Simulation summary

Q: What does r2SCAN-D4/SMD//B3LYP-D4 give for the aqueous cleavage of the Si-C bond of SiF₃-CH₂OH (a cluster model of a low-k film, as made or after a plasma) by F⁻ (3 additional explicit water molecules, 1 M etchant, associative mechanism) (remark: this method missed its lab check)?
A: The Gibbs free energy of the reactant complex relative to the separated reactants at 25 °C is 20.2 kJ/mol, the relative Gibbs energy of intermediate 1 (adduct, 25 °C, separated reactants = 0) is -32.9 kJ/mol, the Gibbs energy at 25 °C of the second transition state, where the silicon–oxygen bond forms, referenced to infinitely separated reactants is -8.3 kJ/mol, the Gibbs free energy of the second intermediate (adduct) relative to the separated reactants at 25 °C is -13.6 kJ/mol, the ΔG of TS3 relative to separated reactants (Si–C bond breaking, H transfer, 25 °C) is 76.6 kJ/mol and the G(product complex) − G(separated reactants) at 25 °C is -143.4 kJ/mol.

Task: estimate the LC-ωPBE-D3(BJ)/SMD//B3LYP-D4 result for the aqueous cleavage of the Si-O bond of Si(CH₂NH₂)(OH)₂-OSiH₃ (a cluster model of a low-k film or a silane's monolayer) by F⁻ (3 additional explicit water molecules, 1 M etchant, associative mechanism) (remark: this method missed its lab check).
Answer: Gibbs free energy of the reactant complex relative to the separated reactants at 25 °C 17.6 kJ/mol, activation free energy from the separated reactants to the first transition state (Si–F bond formation) at 25 °C 40.2 kJ/mol, Gibbs free energy of the intermediate (adduct) relative to the separated reactants at 25 °C 36.1 kJ/mol, Gibbs free energy of TS2 (Si–O bond cleavage) relative to the separated reactants at 25 °C 66.4 kJ/mol and G(product complex) − G(separated reactants) at 25 °C 35.3 kJ/mol

Task: estimate the PBE0-D3(BJ)/SMD//B3LYP-D4 result for aqueous silicon–silicon bond oxidation in the Si(OH)₃–Si(SiH₃)₃ cluster model of Si with peracetic acid as the oxidizer (microsolvated by 3 additional H2O, c(etchant) = 1 mol/L, oxidation in multiple steps) (remark: this method missed its lab check).
Answer: Gibbs free energy of the reactant complex relative to the separated reactants at 25 °C 9.2 kJ/mol, Gibbs energy of activation for TS1 measured from the separated reactants (Si-O formation and H transfer, 25 °C) 69.0 kJ/mol, relative Gibbs energy of intermediate 1 (adduct, 25 °C, separated reactants = 0) 58.0 kJ/mol, Gibbs free energy of the second intermediate (adduct) relative to the separated reactants at 25 °C 47.2 kJ/mol, third-transition-state Gibbs energy measured from the separated reactants, for formation of the Si-O bond, breaking of the Si-Si and O-O bonds and transfer of H, 25 °C 56.2 kJ/mol and G(product complex) − G(separated reactants) at 25 °C -483.0 kJ/mol

Q: What does LC-ωPBE-D3(BJ)/SMD//B3LYP-D4 give for the aqueous cleavage of the Si-Ge bond of Si(GeH3)(OH)2-GeH3 (a cluster model of SiGe) by HF (6 further explicit waters, etchant at 1 mol/L, associative path) (remark: this method missed its lab check)?
A: The Gibbs free energy of the reactant complex relative to the separated reactants at 25 °C is 20.4 kJ/mol, the activation free energy from the separated reactants to the first transition state (Si–F bond formation) at 25 °C is 59.6 kJ/mol, the relative Gibbs energy of intermediate 1 (adduct, 25 °C, separated reactants = 0) is 54.0 kJ/mol, the Gibbs free energy of TS2 (Si–Ge bond cleavage) relative to the separated reactants at 25 °C is 67.4 kJ/mol, the ΔG(separated reactants → Int2) at 25 °C, with the bond cleaved and a new substituent on the central atom is 51.8 kJ/mol and the G_rel of the 3rd TS (H transfer, T = 25 °C, zero at separated reactants) is 52.6 kJ/mol.

Task: estimate the ωB97M-V/C-PCM//B3LYP-D4 result for Si-H bond oxidation by H₂O₂ in aqueous solution (Si cluster model SiH(SiH₃)₂-H) (single-step oxidation, etchant concentration 1 mol L⁻¹, no added explicit H2O) (remark: this method missed its lab check).
Answer: Gibbs free energy of the reactant complex relative to the separated reactants at 25 °C 29.6 kJ/mol, transition-state free energy relative to infinitely separated reactants at 25 °C (Si–O and H–O bonds form as Si–H and O–O bonds break) 176.6 kJ/mol and G(product complex) − G(separated reactants) at 25 °C -391.9 kJ/mol

Task: estimate the r2SCAN-D4/SMD//B3LYP-D4 result for the aqueous cleavage of the Si-Si bond of SiH(OSiH3)(SiH3)-SiH3 (a cluster model of silicon's native oxide) by acid hydrolysis with H3O⁺ (3 further explicit waters, etchant at 1 mol/L, direct path with no adduct) (remark: this method missed its lab check; probably too high, as the hydronium must stay beside the bond).
Answer: Gibbs free energy of the reactant complex relative to the separated reactants at 25 °C 39.7 kJ/mol, ΔG_TS vs. isolated reactants (Si–O formation + Si–Si scission + 2 H transfers, T = 25 °C) 156.1 kJ/mol and G(product complex) − G(separated reactants) at 25 °C -45.4 kJ/mol

Q: What does PBE0-D3(BJ)/SMD//B3LYP-D4 give for aqueous hydrolysis of the Si–O bond in the Zr silicate model cluster SiF₃-OZr(OH)₃ with the assistance of H₃PO₄ (3 additional explicit water molecules, 1 M etchant, associative mechanism) (remark: this method missed its lab check; includes the metal's uptake of water; the metal may hold too few waters; forms with a further bridge, which can be much lower, were left out)?
A: The Gibbs free energy of the reactant complex relative to the separated reactants at 25 °C is -36.0 kJ/mol, the Gibbs energy change at 25 °C on going from the separated reactants to transition state 1 (Si-O formation accompanied by 2 H transfers) is -9.1 kJ/mol, the relative Gibbs energy of intermediate 1 (adduct, 25 °C, separated reactants = 0) is -33.4 kJ/mol, the Gibbs free energy of the second transition state (H transfer) relative to the separated reactants at 25 °C is -18.1 kJ/mol, the Gibbs free energy of the second intermediate (adduct) relative to the separated reactants at 25 °C is -19.6 kJ/mol and the ΔG(TS3, Si–O cleavage) vs. separated reactants at 25 °C is 4.8 kJ/mol.

Task: estimate the PBE0-D3(BJ)/SMD//B3LYP-D4 result for the attack of aqueous HF₂⁻, accompanied by NH₄⁺, that breaks the Ge–Ge bond of the Ge cluster model Ge(GeH₃)₃-GeH₃ (3 additional explicit water molecules, 1 M preassociated etchant, direct pathway without adduct formation) (remark: this method missed its lab check).
Answer: Gibbs free energy of the reactant complex relative to the separated reactants at 25 °C 23.5 kJ/mol, G_rel(TS) referenced to separated reactants, Ge-F bond making, Ge-Ge bond breaking plus H transfer, 25 °C 174.4 kJ/mol and G(product complex) − G(separated reactants) at 25 °C 71.2 kJ/mol

Task: estimate the ωB97M-V/C-PCM//B3LYP-D4 result for the bond-breaking attack of HF with H₃O⁺ on the Si–Si bond of the Si model cluster SiH(SiH₃)(OH)-SiH₃ in water (3 more waters included explicitly, 1 mol dm⁻³ etchant with its components already associated, proceeds associatively) (remark: this method missed its lab check).
Answer: Gibbs free energy of the reactant complex relative to the separated reactants at 25 °C 25.8 kJ/mol, Gibbs energy of activation for TS1 measured from the separated reactants (Si-F formation and H transfer, 25 °C) 94.6 kJ/mol, relative Gibbs energy of intermediate 1 (adduct, 25 °C, separated reactants = 0) 79.5 kJ/mol, Gibbs free energy of the second intermediate (adduct) relative to the separated reactants at 25 °C 23.7 kJ/mol, Gibbs energy of the third transition state relative to the separated reactants (Si-Si breaks and 2 H transfers, 25 °C) 132.3 kJ/mol and G(product complex) − G(separated reactants) at 25 °C -99.5 kJ/mol

Q: What does ωB97M-V/SMD//B3LYP-D4 give for the aqueous cleavage of the Si-F bond of Si(SiH3)3-F (a cluster model of silicon after a halogen's etch) by water (1 further explicit water, in pure water, direct path with no adduct) (remark: this method missed its lab check)?
A: The Gibbs free energy of the reactant complex relative to the separated reactants at 25 °C is 15.1 kJ/mol, the Gibbs energy at 25 °C of the activated complex (formation of Si–O, rupture of Si–F, 2 hydrogen transfers) taking the separated reactants as zero is 98.9 kJ/mol and the G(product complex) − G(separated reactants) at 25 °C is 33.2 kJ/mol.

Task: estimate the r2SCAN-D4/SMD//B3LYP-D4 result for the cleavage of the Si–N bond of the silicon nitride cluster model Si(NH₂)₃-NH₂ by HF in aqueous solution (no further explicit waters, etchant at 1 mol/L, associative path) (remark: this method missed its lab check).
Answer: Gibbs free energy of the reactant complex relative to the separated reactants at 25 °C -31.5 kJ/mol, Gibbs energy of activation for TS1 measured from the separated reactants (Si-F formation and H transfer, 25 °C) 8.0 kJ/mol, Gibbs free energy of the intermediate (adduct) relative to the separated reactants at 25 °C -71.7 kJ/mol, Gibbs free energy of TS2 (Si–N bond cleavage) relative to the separated reactants at 25 °C -58.2 kJ/mol and G(product complex) − G(separated reactants) at 25 °C -82.8 kJ/mol

Q: What does DLPNO-CCSD(T)/CBS//B3LYP-D4 plus ωB97M-V/SMD solvation give for the NH₃-promoted aqueous hydrolysis of Si(OH)₃-H at the Si-H bond (3 additional explicit water molecules, 1 M etchant, associative mechanism) (remark: this method missed its lab check)?
A: The Gibbs free energy of the reactant complex relative to the separated reactants at 25 °C is 25.8 kJ/mol, the Gibbs energy of activation for TS1 measured from the separated reactants (Si-O formation and H transfer, 25 °C) is 61.7 kJ/mol, the relative Gibbs energy of intermediate 1 (adduct, 25 °C, separated reactants = 0) is 50.5 kJ/mol, the Gibbs free energy of TS2 (Si–H bond cleavage) relative to the separated reactants at 25 °C is 90.7 kJ/mol, the ΔG(separated reactants → Int2) at 25 °C, with the bond cleaved and a new substituent on the central atom is 59.3 kJ/mol and the G_rel of the 3rd TS (H transfer, T = 25 °C, zero at separated reactants) is 61.2 kJ/mol.

Task: estimate the ωB97M-V/SMD//B3LYP-D4 result for the wet-etch step in which H₃PO₄ in water breaks the Si-O bond of the SiO₂ cluster model Si(OH)₃-OSi(OH)₃ (4 additional explicit water molecules, 1 M etchant, associative mechanism) (remark: this method missed its lab check).
Answer: Gibbs free energy of the reactant complex relative to the separated reactants at 25 °C 14.8 kJ/mol, Gibbs energy of activation for TS1 measured from the separated reactants (Si-O formation and H transfer, 25 °C) 59.2 kJ/mol, Gibbs free energy of the intermediate (adduct) relative to the separated reactants at 25 °C 28.8 kJ/mol, Gibbs free energy of TS2 (Si–O bond cleavage with 4 H transfers) relative to the separated reactants at 25 °C 75.0 kJ/mol and G(product complex) − G(separated reactants) at 25 °C 15.5 kJ/mol

Task: estimate the LC-ωPBE-D3(BJ)/SMD//B3LYP-D4 result for the aqueous cleavage of the Si-Si bond of SiH3-SiH3 (a cluster model of silicon) by HF (4 further explicit waters, etchant at 1 mol/L, associative path) (remark: this method missed its lab check).
Answer: Gibbs free energy of the reactant complex relative to the separated reactants at 25 °C 28.2 kJ/mol, Gibbs energy change at 25 °C on going from the separated reactants to transition state 1 (Si-F formation accompanied by 2 H transfers) 84.5 kJ/mol, Gibbs free energy of the intermediate (adduct) relative to the separated reactants at 25 °C 80.1 kJ/mol and G(product complex) − G(separated reactants) at 25 °C -44.5 kJ/mol

Task: estimate the ωB97M-V/C-PCM//B3LYP-D4 result for Si–O bond cleavage in Si(OSiH₃)F₂-OSiH₃ (a cluster model of SiO₂) by HF₂⁻ in aqueous solution (no further explicit waters, etchant at 1 mol/L, associative path) (remark: this method missed its lab check; with so few waters the separated reactants lie too high, so the etchant seems too reactive).
Answer: Gibbs free energy of the reactant complex relative to the separated reactants at 25 °C 10.1 kJ/mol, activation free energy from the separated reactants to the first transition state (Si–F bond formation) at 25 °C 11.0 kJ/mol, relative Gibbs energy of intermediate 1 (adduct, 25 °C, separated reactants = 0) -10.0 kJ/mol, relative Gibbs energy of TS2 (Si-F formation and H transfer, 25 °C, separated reactants = 0) 59.5 kJ/mol, Gibbs free energy of the second intermediate (adduct) relative to the separated reactants at 25 °C -3.4 kJ/mol and G_rel of the 3rd intermediate (adduct, T = 25 °C, zero at isolated reactants) -6.9 kJ/mol

Task: estimate the ωB97M-V/C-PCM//B3LYP-D4 result for the O-O-bond-conserving cleavage of the Si-N bond of Si(NH₂)F₂-NHSiH₃ by anionic HO₂⁻ in water (cluster model of silicon nitride) (3 additional explicit water molecules, 1 M etchant, associative mechanism) (remark: this method missed its lab check).
Answer: Gibbs free energy of the reactant complex relative to the separated reactants at 25 °C 18.2 kJ/mol, activation free energy from the separated reactants to the first transition state (Si–O bond formation) at 25 °C 31.2 kJ/mol, relative Gibbs energy of intermediate 1 (adduct, 25 °C, separated reactants = 0) -29.2 kJ/mol, Gibbs free energy of the second transition state (H transfer) relative to the separated reactants at 25 °C -7.1 kJ/mol, Gibbs free energy of the second intermediate (adduct) relative to the separated reactants at 25 °C -10.5 kJ/mol and ΔG‡(TS3) relative to separated reactants (Si–O formation + 2 H transfers, 25 °C) 7.7 kJ/mol

Q: What does ωB97M-V/C-PCM//B3LYP-D4 give for Si–O bond cleavage in Si(OSiH₃)(OH)₂-OH (a cluster model of SiO₂) by H₂PO₄⁻ in aqueous solution (3 additional explicit water molecules, 1 M etchant, associative mechanism) (remark: this method missed its lab check)?
A: The Gibbs free energy of the reactant complex relative to the separated reactants at 25 °C is 1.6 kJ/mol, the activation free energy from the separated reactants to the first transition state (Si–O bond formation) at 25 °C is 33.7 kJ/mol, the relative Gibbs energy of intermediate 1 (adduct, 25 °C, separated reactants = 0) is 22.2 kJ/mol, the Gibbs free energy of the second transition state (H transfer) relative to the separated reactants at 25 °C is 39.7 kJ/mol, the Gibbs free energy of the second intermediate (adduct) relative to the separated reactants at 25 °C is 41.0 kJ/mol and the ΔG(TS3, Si–O cleavage) vs. separated reactants at 25 °C is 42.8 kJ/mol.

Q: What does DLPNO-CCSD(T)/CBS//B3LYP-D4 plus ωB97M-V/SMD solvation give for the aqueous cleavage of the Si-O bond of Si(OH)3-OH by water (helped by NH4⁺) (3 additional explicit water molecules, 1 M etchant, associative mechanism) (remark: this method missed its lab check)?
A: The Gibbs free energy of the reactant complex relative to the separated reactants at 25 °C is 20.4 kJ/mol, the Gibbs free energy of the intermediate (adduct) relative to the separated reactants at 25 °C is 99.3 kJ/mol and the G(product complex) − G(separated reactants) at 25 °C is 23.1 kJ/mol.

Task: estimate the ωB97M-V/SMD//B3LYP-D4 result for the aqueous oxidation of the Si-Ge bond of Si(OH)3-Ge(SiH3)3 (a cluster model of SiGe) by H2O2 (3 further explicit waters, etchant at 1 mol/L, multistep oxidation) (remark: this method missed its lab check).
Answer: Gibbs free energy of the reactant complex relative to the separated reactants at 25 °C 19.2 kJ/mol, Gibbs free energy of the intermediate (adduct) relative to the separated reactants at 25 °C 73.0 kJ/mol, relative Gibbs energy of transition state 2 (separated reactants = 0), Ge–O formation with Si–Ge and O–O cleavage and 2 H transfers, 25 °C 86.1 kJ/mol and G(product complex) − G(separated reactants) at 25 °C -432.7 kJ/mol

Task: estimate the ωB97M-V/SMD//B3LYP-D4 result for the aqueous cleavage of the Si-Ge bond of Si(GeH3)(SiH3)(OH)-GeH3 (a cluster model of SiGe) by HF (3 further explicit waters, etchant at 1 mol/L, associative path) (remark: this method missed its lab check).
Answer: Gibbs free energy of the reactant complex relative to the separated reactants at 25 °C 20.1 kJ/mol, relative Gibbs energy of intermediate 1 (adduct, 25 °C, separated reactants = 0) 57.1 kJ/mol, Gibbs free energy of TS2 (Si–Ge bond cleavage) relative to the separated reactants at 25 °C 72.0 kJ/mol, ΔG(separated reactants → Int2) at 25 °C, with the bond cleaved and a new substituent on the central atom 56.6 kJ/mol, Gibbs free energy of TS3 (2 H transfers) relative to the separated reactants at 25 °C 61.3 kJ/mol and G(product complex) − G(separated reactants) at 25 °C -71.3 kJ/mol

Task: estimate the ωB97M-V/SMD//B3LYP-D4 result for the aqueous cleavage of the Zn-Te bond of Zn(OH)(H2O)2-TeH (a cluster model of ZnTe) by H3PO4 (3 further explicit waters, etchant at 1 mol/L, a path on which the metal first binds the new group) (remark: this method missed its lab check; includes the metal's uptake of water; the metal may hold too few waters).
Answer: Gibbs free energy of the reactant complex relative to the separated reactants at 25 °C -38.2 kJ/mol, activation free energy from the separated reactants to the first transition state (Zn–O bond formation) at 25 °C -18.0 kJ/mol, Gibbs free energy of the intermediate (bond intact, new non-water ligand on the metal) relative to the separated reactants at 25 °C -54.5 kJ/mol, Gibbs free energy of TS2 (Zn–Te bond cleavage) relative to the separated reactants at 25 °C -9.7 kJ/mol and G(product complex) − G(separated reactants) at 25 °C -26.8 kJ/mol

Q: What does PBE0-D3(BJ)/SMD//B3LYP-D4 give for neutral Si–Ge bond hydrolysis in SiH₂(GeH₃)–GeH₃ (SiGe cluster model) in water (microsolvated with 1 extra H2O, in neat H2O, adduct-free direct route) (remark: this method missed its lab check)?
A: The Gibbs free energy of the reactant complex relative to the separated reactants at 25 °C is 18.7 kJ/mol, the activation free energy with respect to the isolated reactants at 25 °C (Si–Ge scission with Si–O formation and H transfer) is 141.6 kJ/mol and the G(product complex) − G(separated reactants) at 25 °C is -18.7 kJ/mol.

Task: estimate the DLPNO-CCSD(T)/CBS//B3LYP-D4 plus ωB97M-V/SMD solvation result for the TiF₃-NH₂ + OH⁻ reaction in water (Ti–N cleavage, cluster model of an oxidized Ti nitride surface) (hydrolysis in 1 M etchant with 3 extra explicit solvent waters) (remark: this method missed its lab check; includes the metal's uptake of water; the metal may hold too few waters).
Answer: Gibbs free energy of the reactant complex relative to the separated reactants at 25 °C -183.3 kJ/mol, Gibbs energy of the activated complex for titanium–nitrogen bond rupture minus that of the isolated reactants at 25 °C -149.0 kJ/mol and G(product complex) − G(separated reactants) at 25 °C -162.1 kJ/mol

Q: What does r2SCAN-D4/SMD//B3LYP-D4 give for the aqueous cleavage of the Si-O bond of Si(OH)3-OC2H5 (a cluster model of deposited SiO2) by water (3 further explicit waters, in pure water, associative path) (remark: this method missed its lab check)?
A: The Gibbs free energy of the reactant complex relative to the separated reactants at 25 °C is 3.5 kJ/mol, the activation free energy from the separated reactants to the first transition state (Si–O bond formation) at 25 °C is 60.0 kJ/mol, the relative Gibbs energy of intermediate 1 (adduct, 25 °C, separated reactants = 0) is 56.2 kJ/mol, the Gibbs free energy of the second intermediate (adduct) relative to the separated reactants at 25 °C is 80.3 kJ/mol, the G_rel of the 3rd intermediate (adduct, T = 25 °C, zero at isolated reactants) is 52.0 kJ/mol and the G(product complex) − G(separated reactants) at 25 °C is 3.0 kJ/mol.

Task: estimate the ωB97M-V/C-PCM//B3LYP-D4 result for cleavage of the B–N bond between B(NH₂)₂ and NHB(NH₂)₂ by F⁻ (aq), cluster model of BN (3 additional explicit water molecules, 1 M etchant, associative mechanism) (remark: this method missed its lab check).
Answer: Gibbs free energy of the reactant complex relative to the separated reactants at 25 °C 39.8 kJ/mol, activation free energy from the separated reactants to the first transition state (B–F bond formation) at 25 °C 104.8 kJ/mol, relative Gibbs energy of intermediate 1 (adduct, 25 °C, separated reactants = 0) 79.0 kJ/mol, Gibbs free energy of the second transition state (H transfer) relative to the separated reactants at 25 °C 109.6 kJ/mol, Gibbs free energy of the second intermediate (adduct) relative to the separated reactants at 25 °C 106.9 kJ/mol and ΔG(TS3, B–N cleavage) vs. separated reactants at 25 °C 129.2 kJ/mol

Task: estimate the PBE0-D3(BJ)/SMD//B3LYP-D4 result for the wet-etch step in which HF in water breaks the In-P bond of the InP cluster model In(OH)₂(H₂O)-PH₂ (with 2 extra explicit water molecules and 1 M etchant, route where the new group first attaches to the metal) (remark: this method missed its lab check; includes the metal's uptake of water; the metal may hold too few waters).
Answer: Gibbs free energy of the reactant complex relative to the separated reactants at 25 °C -20.6 kJ/mol, Gibbs free energy change from the isolated reactants to the first transition state, which involves hydrogen transfer, at 25 °C 57.2 kJ/mol, Gibbs energy of the first intermediate relative to the separated reactants, with the bond whole and no new group other than water on the metal, 25 °C 32.6 kJ/mol, Gibbs energy of TS II relative to the separated reactants, In–F bond formation and In–O bond cleavage, 25 °C 59.8 kJ/mol, relative free energy of the bond-intact second intermediate bearing a new non-aqua ligand on the metal (25 °C, sum of isolated reactants set to zero) 19.6 kJ/mol and ΔG(TS3, In–P cleavage) vs. separated reactants at 25 °C 26.0 kJ/mol

Task: estimate the ωB97M-V/SMD//B3LYP-D4 result for the breaking of the Ga-O bond in a cluster model of Ga₂O₃, GaF₂(H₂O)-OGa(OH)₂(H₂O), by aqueous H₂O₂ along a pathway that preserves the latter's O-O bond (with 3 extra explicit water molecules and 1 M etchant, route where the new group first attaches to the metal) (remark: this method missed its lab check; includes the metal's uptake of water; the metal may hold too few waters; forms with a further bridge, which can be much lower, were left out).
Answer: Gibbs free energy of the reactant complex relative to the separated reactants at 25 °C -30.3 kJ/mol, Gibbs energy of activation for TS1 measured from the separated reactants (Ga-O formation and H transfer, 25 °C) 2.8 kJ/mol, Gibbs free energy of the intermediate (bond intact, new non-water ligand on the metal) relative to the separated reactants at 25 °C -22.0 kJ/mol, Gibbs free energy of TS2 (Ga–O bond cleavage) relative to the separated reactants at 25 °C 13.5 kJ/mol and G(product complex) − G(separated reactants) at 25 °C -3.8 kJ/mol

Task: estimate the LC-ωPBE-D3(BJ)/SMD//B3LYP-D4 result for the aqueous cleavage of the Ta-O bond of TaO(OH)2-OTaO(OH)2 (a cluster model of Ta2O5) by OH⁻ (6 further explicit waters, etchant at 1 mol/L, hydrolysis) (remark: this method missed its lab check; includes the metal's uptake of water; the metal may hold too few waters; forms with a further bridge, which can be much lower, were left out).
Answer: Gibbs free energy of the reactant complex relative to the separated reactants at 25 °C -158.1 kJ/mol, Gibbs energy of the activated complex for tantalum–oxygen bond rupture minus that of the isolated reactants at 25 °C -98.3 kJ/mol and G(product complex) − G(separated reactants) at 25 °C -122.5 kJ/mol

Task: estimate the ωB97M-V/C-PCM//B3LYP-D4 result for NH₄⁺-assisted Mo–O cleavage by aqueous HF₂⁻ in the MoO₂(OH)-OMoO₂OH model of MoO₃ (3 additional explicit water molecules, 1 M preassociated etchant, incoming ligand binds to the metal first) (remark: this method missed its lab check; includes the metal's uptake of water; the metal may hold too few waters; forms with a further bridge, which can be much lower, were left out).
Answer: Gibbs free energy of the reactant complex relative to the separated reactants at 25 °C -15.1 kJ/mol, Gibbs free energy of the intermediate (bond intact, new non-water ligand on the metal) relative to the separated reactants at 25 °C -58.0 kJ/mol and G(product complex) − G(separated reactants) at 25 °C -20.9 kJ/mol

Q: What does DLPNO-CCSD(T)/CBS//B3LYP-D4 plus ωB97M-V/SMD solvation give for the GeH₂(GeH₃)-GeH₃ + HF reaction in water (Ge-Ge cleavage, Ge cluster model) (without additional explicit water molecules, etchant 1 mol L⁻¹, direct path (no adduct)) (remark: this method missed its lab check)?
A: The Gibbs free energy of the reactant complex relative to the separated reactants at 25 °C is 22.4 kJ/mol, the G_rel(TS) referenced to separated reactants, Ge-F bond making, Ge-Ge bond breaking plus H transfer, 25 °C is 208.9 kJ/mol and the G(product complex) − G(separated reactants) at 25 °C is 12.7 kJ/mol.

Q: What does ωB97M-V/SMD//B3LYP-D4 give for aqueous hydrolysis of the Si-O bond of Si(OH)₂-O in the ring Si(OH)₂O(SiH₂O)₂ (a cluster model of strained SiO₂), assisted by H₃PO₄ (3 additional explicit water molecules, 1 M etchant, associative mechanism) (remark: this method missed its lab check)?
A: The Gibbs free energy of the reactant complex relative to the separated reactants at 25 °C is 19.3 kJ/mol and the relative Gibbs energy of intermediate 1 (adduct, 25 °C, separated reactants = 0) is 53.5 kJ/mol.

Q: What does LC-ωPBE-D3(BJ)/SMD//B3LYP-D4 give for the aqueous cleavage of the Ti-O bond of Ti(OH)2F-OTi(OH)3 (a cluster model of TiO2) by OH⁻ (3 further explicit waters, etchant at 1 mol/L, hydrolysis) (remark: this method missed its lab check; includes the metal's uptake of water; the metal may hold too few waters; forms with a further bridge, which can be much lower, were left out)?
A: The Gibbs free energy of the reactant complex relative to the separated reactants at 25 °C is -44.2 kJ/mol and the Gibbs energy of the activated complex for titanium–oxygen bond rupture minus that of the isolated reactants at 25 °C is -8.6 kJ/mol.